DFT results

When the reaction BuSH → SBu* + H* (by S-H scission; BuSH = butanethiol) on hydroxylated monoclinic HfO2(-111), with 2.3 terminal OH and 2.3 bridging OH per nm² (1.31 nm² cell) is calculated with r2SCAN+rVV10 (remark: not checked against measurements), the ΔE_rxn (separated reactants → adsorbed products) is -1.22 eV.